[HSE06] Al5N2P2Sb (space group R3m) (remark: doubtful): D(E) averaged from about 0.2 eV below to about 0.2 eV above EF = 0.121 states/eV per atom
[SG4] PdRu6 (space group R-3m): D(E) averaged from about 0.2 eV below to about 0.2 eV above EF = 1.109 states/eV per atom
[PBEsol] In2Se (space group Fmm2), under 1.5 GPa pressure: D(E) averaged from about 0.2 eV below to about 0.2 eV above EF = 0.352 states/eV per atom, average electron speed at the Fermi level = 7.434 10⁵ m/s
[r2SCAN] Ta5Cu (space group C2/m): D(E) averaged from about 0.2 eV below to about 0.2 eV above EF = 0.782 states/eV per atom